DFT results

When the (010) surface of MgPdGa [Pnma] (6.3 Å film) is calculated with GAM, the calculated bandgap is 0.00 eV.
When tetragonal ordered TiIn0.8Al0.2 [P4/mmm] is calculated with HSE12s, the calculated bandgap is 0.00 eV.
We ran DFT-HSE06 on the (11-20) surface of Ru3Ir [P-6m2] (5.4 Å film) and found that its calculated bandgap is 0.00 eV.
When a (110)-oriented tetragonal YTi2Co3 surface [P4/mmm] (slab thickness = 6.3 Å) is calculated with DFT-r2SCAN, the calculated bandgap is 0.00 eV.
We ran optPBE-vdW on orthorhombic Y4AlSe2 [Cmcm] and found that its calculated bandgap is 0.00 eV.
We ran DFT-PBEsol on a (010)-oriented monoclinic Sn2Si5C surface [Cm] (slab thickness = 3.9 Å) and found that its calculated bandgap is 0.43 eV.
When a (101)-oriented tetragonal TiTa2Ru5Al2 surface [P4/mmm] (slab thickness = 12.1 Å) is calculated with HISS, the calculated bandgap is 0.00 eV.
When the (10-10) surface of Rb2NaRhCl6 [P-3m1] (12.0 Å film) is calculated with HSEsol, the calculated bandgap is 3.59 eV.